Q: What does r2SCAN ΔSCF on r2SCAN+rVV10 geometries give for a C atom (bonded to H, 2 C and Ru; one of 4 alike) of intact adsorbed tricarbonyl(1,3-cyclohexadiene)ruthenium on clean Mo(110) (coverage 0.89 per nm²) (remark: its lab check passed, but had no case like this; a charge-transfer final state, so the main line may lie higher)?
A: The BE(C 1s) relative to the Fermi edge with single-line experimental calibration is 284.02 eV.

Q: What does PBEsol ΔSCF on r2SCAN+rVV10 geometries give for a surface Hf atom (bonded to 6 O, and to F of the adsorbate; 1.0 Å below the adsorbate-free surface's top heavy atom; one of 2 alike) beside the adsorbed product of the step MoF6 → MoF5* + F* on bare monoclinic HfO2(-111) (coverage 0.76 per nm²) (remark: its lab check passed, but had no case like this; its calibration, in a metal, may not carry over; the product may have lower forms; less sure for a transition metal in a compound)?
A: The Hf 4f7/2 binding energy (referenced to the vacuum level of the adsorbate-free surface, calibrated to one measured line) is 21.67 eV.

Task: estimate the HSE06 on r2SCAN geometries result for an In atom (bonded to 6 O at 2.12 to 2.36 Å) in amorphous In-Ga-Zn oxide (In:Ga:Zn = 10:1:1) (defect-free, quenched sample 4) (remark: such values missed their lab check, which had only other elements; a learned potential made the glass; the sign means little, as η is near 1).
Answer: ¹¹⁵In quadrupolar coupling constant C_Q -169 MHz

Task: estimate the PBEsol with a finer k-mesh on r2SCAN+rVV10 geometries result for a hexagonal wurtzite AlN(0001) slab between the N-terminated (111) surfaces of two TiN electrodes shorted together (8 cation planes thick, rock-salt TiN strained to fit the film, abrupt single-domain model) (remark: the same calculation in HSE06 missed its lab check; an electrode reconstructed; sensitive to the k-mesh).
Answer: electron barrier height for polarization directed away from the interface 2.28 eV, electron Schottky barrier height with polarization pointing toward the interface 2.72 eV, depth of the valence-band maximum below the electrode Fermi level (P away from the interface) 1.95 eV and hole barrier height for polarization directed toward the interface 1.51 eV